DFT results

With r2SCAN meta-GGA, we obtain for Nb_Se in triclinic Na₂H₄NiSe₂O₁₀ (P1̄) (1 in every 4 substituted) a total spin magnetic moment of the cell of 3 μB and a max. atomic spin moment ms of 1.696 μB.
With r2SCAN meta-GGA, we obtain for a film with its surfaces parallel to the (101) planes of Al₆Ta (roughly 8 Å in thickness, a {771} face of the cubic parent, outermost aluminum substituted with copper) a vacuum work function of 4.21 eV.
With optPBE-vdW, we obtain for Ca substituting for Mg (12-fold site) in SrMg6Zn4 (P-6m2) (1 in 18) an electronic density of states near the Fermi level (within about 0.4 eV) of 0.410 states/eV per atom.
Calculations on Mo_Ag in wurtz-stannite CdAg₂GeS₄ (1 in every 8 substituted) with GW (G₀W₀@HSE06) yield a calculated width of the largest electronic gap close to EF of 1.076 eV and a calculated gap between the highest occupied and lowest unoccupied levels of 1.076 eV. In experiments on undoped CdAg2GeS4 (orthorhombic, Pna2_1, Pna21), the band gap is 2.32 eV.
With DFT (PBEsol), we obtain for a film with its surfaces parallel to the (010) planes of iron(II) diphosphate (≈12-Å-thick layer) a conduction band minimum below the vacuum level of 4.57 eV.
Calculations on a neutral Mn-on-Sb antisite in CrMnSb2O8 (Cmmm) (24-atom cell) with PBEsol+DMFT (remark: not the ground state) yield a largest long-lived d-shell local moment in the paramagnetic state of 3.844 μB and a largest equal-time local magnetic moment of any d shell of 3.931 μB.
Calculations on Ni_Li (site 2 of 2) in wurtz-kesterite SnCoLi₂S₄ (1 in every 8 substituted) with r2SCAN meta-GGA yield a total spin magnetic moment of the cell of 13 μB and a max. atomic spin moment ms of 2.405 μB.
With DFT-LDA, we obtain for Cl_Se (next to 2 Mo and 1 Sn) in a sheet of MoSnSe₄ (1 in every 24 substituted) (remark: doubtful) a vacuum work function of 5.66 eV.